First-principles data

HoB (space group Cmcm) / r²SCAN+D4 / density: 8.26 g/cm³ / energy above competing phases: 46 meV/atom / states at Fermi level: 0.57 per eV per atom
Bi3O2Se3 (space group I4/mmm), Se vacancy / the study of a defect in DD-RSH-CAM (with r²SCAN+rVV10's lattice and size correction) / defect's deepest level by DD-RSH-CAM, from the nearer band edge: 0.12 eV
(100)-oriented HgZn2S3 surface (space group Fdd2, #43) / r²SCAN+rVV10 / surface energy: 0.55 J/m2
β-germanium nitride / DD-r²SCANH with spin-orbit coupling / calculated band gap: 4.40 eV